CH2CH adsorbed on Al-terminated Ni2Al3(10-11) by rev-vdW-DF2 → minimum adsorbate–surface C–Al distance 1.99 Å, r_max(C–H), adsorbate-internal bonds 1.13 Å, d(C–C) in the adsorbate 1.52 Å
CN/NiAl(100) (Al-terminated) by rev-vdW-DF2 → minimum adsorbate–surface C–Al distance 1.99 Å, minimum adsorbate–surface C–Ni distance 2.24 Å, minimum adsorbate–surface N–Al distance 1.91 Å, C–N bond distance in the adsorbate 1.36 Å